Simulation summary

Compound, Symmetry, Method, Distance to the next valence band [eV]
Ba3Sb2, "R-3c, #167", r2SCAN+rVV10, 0.00
WMoTeSe3, P-6m2, r2SCAN+rVV10, 1.10
Sr3SnBr8, C222, r2SCAN+rVV10, 1.15
Rb2SnTe2S, P-1, r2SCAN+rVV10, 0.02
C32H34N4O10, "P-1, #2", r2SCAN+rVV10, 0.00
C10H12Se4, "P21/c, #14", r2SCAN+rVV10, 0.00
Tl2CdC2O6, "R-3m, #166", r2SCAN+rVV10, 0.05
Ag2Sc2SnS6, C2/m, r2SCAN, 0.45
C7H7NO5S, "P-1, #2", r2SCAN+rVV10, 0.02
Ti5Li3Na5O14, "P1, #1", r2SCAN, 0.02
CsK2RhO4, I-42m, r2SCAN, 0.12
Ca2CoH5, I4mm, r2SCAN, 1.28
K5HBr4, I4/mmm, r2SCAN+rVV10, 1.70
K3CsAs2O5, "Cm, #8", r2SCAN, 0.57
C16H18O2, C2/c, r2SCAN+rVV10, 0.00
La2Sn2O7, Fd-3m, r2SCAN, 0.00
YSeO3Br, "Pnma, #62", r2SCAN, 0.00
SbOBr, "C2/m, #12", r2SCAN+rVV10, 0.82
AgLaSeS, "R-3m, #166", r2SCAN+rVV10, 0.00
PbZn(SeO4)2, R-3, r2SCAN, 0.00
ordered Ba3Sb0.5AsP0.5, "P21/c, #14", r2SCAN+rVV10, 0.00
K2Na2P4O12·2H2O, P-1, r2SCAN, 0.00
CaAgLiBr4, "Imma, #74", r2SCAN+rVV10, 0.02
N2S3Cl2, "P21, #4", r2SCAN+rVV10, 0.09